Simulation summary

H_Al defect in the topmost plane of the Al-terminated (110) surface of Al₃Ti, including vacancy formation, with H sitting at the side of the vacancy
functional: BEEF-vdW on rescaled rev-vdW-DF2 geometries
remark: the same calculation in rev-vdW-DF2 missed its lab check on pure metals
substitution energy of H for Al, H from gaseous ½ H₂, Al returned to solid Al: 0.95 eV
seg. energy (ref. like site at depth 5.4 Å, negative favors this site): -1.42 eV

reaction Ni(CH2CHCH2)(Cp)* → Ni(cyclo[CCHCHCHCH])(CH2CHCH2)* + H* on Ni/Si-terminated NiSi(111) precovered with 7.8 Ni per nm², slab area 1.16 × 10⁻¹⁴ cm² per cell
functional: harmonic transition-state theory on rev-vdW-DF2
remark: this method missed its lab check on clean surfaces' barriers; may be too fast, as any rise to the separated fragments isn't counted
log10 of the reactive sticking coefficient at 300 °C: 0.0

amorphous gallium-zinc oxide (5:1 Ga:Zn), O atom (bonded to 2 Ga and 1 Zn at 1.82 to 1.97 Å) (the lower in coupling of 2 such), undefected host, quenched structure no. 4
functional: DFT-r2SCAN
remark: such values missed their lab check; a learned potential made the glass
electric quadrupole coupling constant C_Q of the O-17 nucleus: 5.21 MHz
quadrupolar asymmetry parameter ηQ: 0.52

β-Si₃N₄(0001) surface with 6.0 NH₂ groups and 6.0 NH groups per nm², etch step (*N)TiF3 + HCl(g) → *NH + TiClF3(g) (HCl breaking the last Ti-N back bond; once the site has reacted with 2 HF; Ti in place of the reacting Si atom; the site also has a dative bond to *NH; the site also has a dative bond to *NH2), simulation box with 1.50 nm² in-plane area
functional: transition-state theory on HSE06-D3(BJ)//r2SCAN+rVV10
remark: r2SCAN+rVV10 missed its lab check on barriers; a higher saddle may lie on the way; a lower path may exist; the reference surface relaxed to a lower form
log10 of the forward rate per vacant site (s⁻¹) from the gas at a reactant partial pressure of 1 Torr and 600 °C: -14.9

InGaZnO₄ in a low-density amorphous state at 5.53 g/cm³, In atom (neighbours O at 2.08, 2.13 and 2.26 Å; H at 1.69 Å; nearest metal Ga at 3.37 Å; 1.69 Å from the defect) at an O vacancy with one H 2.7 Å away (charge -1; as H on metal; the missing O was bonded to 2 In and 1 Zn; the metals nearest to the vacant site are Zn at 1.7 Å, In at 1.7 Å, In at 2.3 Å, Zn at 3.2 Å and In at 3.3 Å)
functional: r2SCAN ΔSCF
remark: not checked against measurements; a learned potential made the glass; metals trap two of the electrons, and in HSE06 such forms are almost never as stable as charge +1; without the cell's charged background, about 0.2 eV higher per unit of positive charge
XPS chemical shift ΔEb of the In 3d level relative to its mean in the defect-free film: -0.06 eV

ordered Hf₀.₅Zr₀.₅O₂ in Pc, vacancy-lanthanum pair (V_O–La_Zr), ordered alloy, lowest-energy configuration for each charge state
functional: DFT-HSE06
remark: not checked against measurements
defect relaxation volume for q = 0: 8.4 Å^3

amorphous indium-zinc oxide (1:2 In:Zn), metal atom (of those within 4 Å) whose 1s level changes most at interstitial H (charge +1)
functional: LAK ΔSCF on r2SCAN geometries
remark: not checked against measurements; a learned potential made the glass; some sites aren't minima in HSE06; some sites include a lasting rearrangement of the glass
intersite spread in the chemical shift of the Zn 2p photoelectron binding energy (1σ, restricted to the 21 sites where that atom is Zn): 0.24 eV

rock-salt MgO, vacancy-nitrogen pair (V_Mg–N_O), charge +1, spin 1, about Cs symmetry, nucleus: Mg with 6 O at 2.03 to 2.26 Å, 2.81 Å from the atom with the most spin, mean of 2 alike
functional: DFT-HSE06
CQ(²⁵Mg): 6.61 MHz
electric field gradient asymmetry parameter: 0.49
site spin magnetisation (Voronoi-cell integration): 0.006 electrons
atomic s spin population ρs (PAW sphere): 0.001 electrons
spin-up minus spin-down p occupation in the atom's PAW sphere: 0.001 electrons

amorphous In-Ga-Zn oxide (In:Ga:Zn = 2:1:2), Zn atom (neighbours O at 2.03, 2.03 and 2.05 Å; H at 1.54 Å; nearest metal Zn at 2.67 Å; 1.54 Å from the defect) at an O vacancy with one H 2.2 Å away (charge -1; as H on metal; the missing O was bonded to 1 In and 3 Zn; the metals nearest to the vacant site are Zn at 1.5 Å, In at 1.9 Å, Zn at 2.4 Å, Zn at 2.5 Å and Zn at 3.7 Å)
functional: r2SCAN ΔSCF
remark: not checked against measurements; a learned potential made the glass; metals trap two of the electrons, and in HSE06 such forms are almost never as stable as charge +1; without the cell's charged background, about 0.2 eV higher per unit of positive charge
XPS chemical shift ΔEb of the Zn 2p level relative to its mean in the defect-free film: 0.16 eV

clean Cu(111) surface, surface Cu atom (bonded to 9 Cu, and to Al of the adsorbate; level with the adsorbate-free surface's top heavy atom; one of 2 alike) beside the adsorbed product of the step AlCl3 → AlCl2* + Cl*, coverage 1.14 × 10¹⁴ cm⁻²
functional: r2SCAN+rVV10
remark: the product may have lower forms
d_min(Cu–Cu): 2.46 Å
longest Cu-Cu bond distance: 2.57 Å
bond length between surface Cu and adsorbate Al: 2.42 Å

TaN in P6̄m2, lithium diffusion via vacancies, occupying the Ta lattice site, associated with a missing Ta atom
functional: optB86b-vdW on r2SCAN geometries
remark: not checked against measurements; a structure wasn't relaxed in its final electronic state
solute–vacancy binding energy (positive = attractive): 0.71 eV

CoH(PF₃)₄* → Co(PF₃)₄* + H* on Co-precovered, Si-terminated CoSi₂(111) (6.1 Co/nm²), slab area 1.49 × 10⁻¹⁴ cm² per cell
functional: optB88-vdW//rev-vdW-DF2
remark: the same calculation in rev-vdW-DF2 missed its lab check on clean surfaces' barriers; the barrier may be far too high, as the path may not begin at the reactant's lowest pose; the program warned about an electronic state; only an estimate, as no saddle converged; it binds differently on the clean surface
ΔETS relative to the clean surface (gas-phase reference for both): -0.93 eV

thermal MoBr₄/SiHCl₃/H₂ ALD process for MoSi₂ on the Si-terminated (101̄1) face of hexagonal MoSi₂, doses: 10 Pa for 2 s then 100 Pa for 10 s then 100 Pa for 10 s, with 5 s purges
functional: a mean-field microkinetic model on r2SCAN+rVV10//rev-vdW-DF2 (worse than guessing on published processes)
remark: this model missed its lab check; growth from the precursor alone may be false; some by-products' volatility is assumed; saturation is unsure, as dense layers rebuild the surface; self-limited growth, off the film's composition
net Mo atom uptake per ALD cycle at 300 °C: 0.74 atoms/nm²
net Si atom uptake per ALD cycle at 300 °C: 0.25 atoms/nm²

hydroxylated anatase TiO₂(001) with 4.7 μ1-OH per nm², etch step *Ti + *OH + HI(g) → *Ti-I + H2O(g) (HI turning OH into H2O), periodic surface cell, 1.28 nm² in area
functional: RPBE//r2SCAN+rVV10
remark: not checked against measurements; a barrierless path may exist; a higher saddle may lie on the way; the saddle covers only a later part of the step; the saddle covers only part of the step; the saddle may be that of another motion
reverse activation energy from the adsorbed products: -0.01 eV

an extra Hf atom in amorphous Ta4N, relaxed from the largest voids, mean over sites
functional: DFT-r2SCAN
remark: a learned potential made the glass
net Bader charge on Hf at the saddle point of the lowest-barrier jump: 1.07 e
volume enclosed by the zero-flux surfaces around Hf at the lowest-barrier hop's saddle point: 15.5 Å^3
local magnetic moment of Hf at the transition state of the lowest-barrier jump: 0 μB
nearest-neighbor distance of Hf at the saddle point of the lowest-barrier hop: 2.23 Å

Ga₂Se₂Te quintuple layer of α-In₂Se₃ type (Te-Ga-Se-Ga-Se from the top), reversed state with the fourfold cation uppermost, in-plane lattice held at the polar value, polar state having the fourfold cation beneath
functional: r2SCAN+rVV10
remark: not checked against measurements
VB maximum at 0.29 of the Γ-to-M segment (upper vacuum level set to zero): -5.026 eV
energy of the conduction band bottom at 0.92 of the Γ-to-M distance, measured from the vacuum level above: -3.474 eV

adsorbed Co monomer on compressively strained Mo(110) (3%, biaxial)
functional: RPBE
remark: not checked against measurements; functionals disagree on its spin
adatom migration barrier for hopping in the most favourable direction: 0.453 eV

(2×1)-reconstructed Si(100) surface with each dimer atom capped by a single H, etch step Br2(g) → Br (held as an anion, near the surface but with no covalent bond to it) + Br (on a further Si and a further Si), with the surface's Si-Si parted (the first reaction of Br2 near the Si-Si back bond of (*Si)2(*SiH)SiBr), simulation box with 1.18 nm² in-plane area
functional: r2SCAN+rVV10
remark: not checked against measurements
adsorption energy ΔE_ads of the unreacted species (more negative = more strongly bound): -0.36 eV
product energy relative to the separated reactants: -0.04 eV

fluorinated α-phase Al₂O₃(0001) with 15.3 F per square nanometre, ligand transfer F* + SiH2Cl2 → Cl* + SiH2FCl, which hands Cl to a top Al atom (originally bonded to 3 O and 3 F), periodic surface cell, 1.37 nm² in area
functional: rev-vdW-DF2//r2SCAN+rVV10
remark: not checked against measurements; a surface atom is also pulled from its site
energy change from the separated reactants to the products as adsorbed, desorption not included: 1.60 eV

α-SnO, indium-fluorine pair (In_Sn–F_O), charge 0, atom: In with 3 O at 2.30 to 2.44 Å and 1 F at 2.51 Å, part of the defect
functional: HSE06 ΔSCF on r2SCAN geometries
remark: such values missed their lab check, which had only other elements
In 3d core-level shift with respect to In_Sn in the -1 charge state: 0.37 eV

MoN in Pnma, Sᵢ migration, stable configuration: substitutional S on the N sublattice plus the ejected N atom
functional: DFT-r2SCAN
remark: not checked against measurements; the small cell strains the interstitial, raising its energy; the barrier along one axis is at rougher settings; a lower path may have been missed
Em along [010] (no ZPE): 4.55 eV
migration energy Em along [010] including zero-point energy: 4.52 eV

gas-phase dissociative ionization e⁻ + NiF(iPr-amd) → Ni(iPr-amd)⁺ + F + 2 e⁻, iPr-amd: N,N'-diisopropylacetamidinato
functional: B2GP-PLYP-D3(BJ)//ωB97X-D3(BJ)
remark: not checked against measurements
minimum energy thermochemically required for the reaction at 0 K: 10.88 eV

clean Au(111) surface, band of the rock of CH3 bonded to Si (mixed with the antisymmetric Si-C stretch of CH3 bonded to Si; the 3rd highest in wavenumber of 3 such; 2 modes per cell) at the reacting site after the step SiMe3(NMe2) → SiMe3* + NMe2*, computational cell 1.2 nm² in area
functional: r2SCAN+rVV10
remark: the real surface's full reconstruction is left out; the product may have lower forms
participation of the named motion in the band: 73 %

monoclinic HfO2 in P21/c, Al on Hf's site next to Ca on Hf's site, charge -3, atom: Al with 6 O at 1.82 to 2.17 Å, part of the defect
functional: DFT-r2SCAN
Al Bader charge q (ground state): 2.52 e